DFT results

Within r2SCAN, Ba2LuO4 in I4/mmm is found to have a G of 47 GPa and a Young's modulus E of 122 GPa.

Within r2SCAN+rVV10, Mg3CdS4 in P-43m is found to have an incompressibility of 61 GPa.

Within r2SCAN+rVV10, a (11-20)-oriented WC-type ZrTe surface is found to have an E_vac − E_F of 3.70 eV.

a (100)-oriented NaLu2F7 surface in Cmm2 was studied in r2SCAN, where its surface energy per unit area equals 0.49 J/m^2.

Within r2SCAN+DMFT at 600 K with U = 4.9 eV and a fixed double counting, Ti5VFe4 in P4/mmm (u: 4.9, double counting: fixed, bands: r2scan, kelvin: 600) (remark: with mostly assumed scattering) is found to have an electronic contribution to the thermal conductivity of the paramagnetic phase at 600 K (DMFT) of 25.1 W m⁻¹ K⁻¹.

Within r2SCAN+rVV10, CrTa3S6 in P6322 is found to have a volume per atom of 17.3 Å³ per atom.

Within B3LYP, of the electrons alone, at long wavelengths, Ba2HfO4 in I4/mmm is found to have a birefringence of 0.021 and a RI of 1.954.

Within HSE06, Ca3Sb2 in Ia-3 is found to have a calculated VBM–CBM gap of 2.21 eV.

ZnAlSbTe in Pmn21 was studied in HSE06 (remark: without LO-TO splitting), where its highest-frequency Γ mode without LO–TO splitting equals 338 cm-1.

Bi5Ir2O12 in C2/m (gap: HSE06) was studied in Meep, on r2SCAN, where its mask's best-focus shift between two pitches equals 7.2 nm and its dense-line contrast of the mask equals 99.4 %.

ZnBeTe2 in P-4m2 was studied in strained cells' levels (r2SCAN, without spin-orbit coupling), where its CBM deformation potential E_def equals 1.9 eV.

The (110) surface of BeAl2S4 in I-42m was studied in r2SCAN, where its surface energy per unit area equals 0.75 J/m^2.

GaMoO4 in I41md was studied in Boltzmann equation in r2SCAN+U (remark: without scattering by spins), where its κ_lat anisotropy ratio (max/min) at 300 K from BTE calculations using r2SCAN with a Hubbard U correction equals 1.02, its r2SCAN+U BTE phonon thermal conductivity κ_ph in the direction of poorest heat conduction at 300 K equals 12.10 W m⁻¹ K⁻¹ and its average lattice thermal conductivity at 300 K from the Boltzmann transport equation with r2SCAN+U equals 12.16 W m⁻¹ K⁻¹.

a (111)-oriented Cu6TaNbS8 surface in P-4m2 was studied in r2SCAN, where its surface energy per unit area equals 0.65 J/m^2.

Within r2SCAN, Zr4NbC5 in I4/mmm is found to have a volume per atom of 12.7 Å³ per atom.

InGa2Te3 in C2/m was studied in a photodiode's simulation (drift-diffusion, with HSE06's gap and AMSET on r2SCAN's bands), where its bandwidth (BW) as a photodiode equals 24.00 GHz, its bandwidth × quantum efficiency equals 23.55 GHz and its saturation current density J_sat equals 3679.0 A/cm².

double perovskite Ca2InTaO6 was studied in r2SCAN, where its total (electronic + ionic) dielectric constant equals 23.5. Measurements on it find a static permittivity of 24 (ceramic, at microwave frequency).

MgNi4O8 in R-3m (gap: HSE06, wavelength: 232, period: 120, width: 36, height: 180) was studied in r2SCAN+U with the gap of HSE06, with independent particles, where its optical constant n of the film at a wavelength of 232 nm equals 1.82 and its 232 nm k value of the film equals 1.95.

Within anisotropic Eliashberg theory in r2SCAN, TiNi3Al2 in P-3m1 is found to have an anisotropic Eliashberg T_c (r2SCAN, with any spin-orbit correction) of 0.9 K.

Within r2SCAN, Nb3Ni in Pm-3n is found to have a majority-minus-minority spin polarisation of the current of 0.00 %, a ħω_p (minimum over directions) of 3.19 eV, a highest Drude plasma frequency along any direction of 3.19 eV, an electron mean free path–resistivity product λρ_0 of 14.6 10⁻¹⁶ Ω m², a ρ × λ (best axis) of 14.6 10⁻¹⁶ Ω m² and a resistivity scaling figure of merit ρ_0 × λ (worst axis) of 14.6 10⁻¹⁶ Ω m².

Within r2SCAN, MnGe2Te4 in R-3m is found to have an incompressibility of 27 GPa.

Zn2AlO2N in Cmc21 was studied in HSEsol, where its net magnetization equals 0.00 μB per atom.

Within r2SCAN, Ho2Rh6B in Fm-3m is found to have a λ⟨ω²⟩ of 130 meV² and an α²F-weighted log-average phonon energy from r2SCAN, including any correction for SOC of 17.7 meV.

Within r2SCAN+rVV10, BiAs2Te3 in P-3m1 is found to have an incompressibility of 39 GPa.

Sr2ScTaO6 in P21/c was studied in r2SCAN with the gap of HSE06, with independent particles, where its largest principal static electronic refractive index n(0) equals 2.01 and its effective single-oscillator energy equals 9.5 eV.

Within r2SCAN+rVV10, a (210)-oriented AuPb2Sn surface in I-42m is found to have a surface energy per unit area of 0.62 J/m^2.

Zn2Ti3O8 in P63mc (gap: HSE06, wavelength: 450, thickness: 500) was studied in r2SCAN with independent particles and HSE06's gap, at long wavelengths, where its index of refraction n(λ → ∞) at the independent-particle level equals 2.192 and its Δn(ω→0) in the IPA equals 0.198.

orthorhombic SrGe2 was studied in r2SCAN+rVV10, where its incompressibility equals 39 GPa.

ZnBe2S3 in Fdd2 was studied in a fit to the RPA's screening (on r2SCAN's bands), where its screening parameter μ equals 1.31 Å⁻¹.

L12-ordered AgAu3 was studied in r2SCAN, where its majority-minus-minority spin polarisation of the current equals 0.00 %, its ħω_p (minimum over directions) equals 8.53 eV, its highest Drude plasma frequency along any direction equals 8.53 eV, its electron mean free path–resistivity product λρ_0 equals 9.6 10⁻¹⁶ Ω m², its ρ × λ (best axis) equals 9.6 10⁻¹⁶ Ω m² and its resistivity scaling figure of merit ρ_0 × λ (worst axis) equals 9.6 10⁻¹⁶ Ω m².

Within r2SCAN, diopside (CaMgSi2O6) is found to have a maximum over directions of the r2SCAN lattice thermal conductivity (LTC) at 300 K of 10.47 W m⁻¹ K⁻¹.

K3SbS4 in Cmc21 was studied in r2SCAN+rVV10, where its r2SCAN-BTE phonon thermal conductivity at 300 K, maximised over all directions equals 0.48 W m⁻¹ K⁻¹ and its κ_L enhancement of the isotopically pure crystal over natural abundance at 300 K in r2SCAN with van der Waals interactions equals 0.64 %.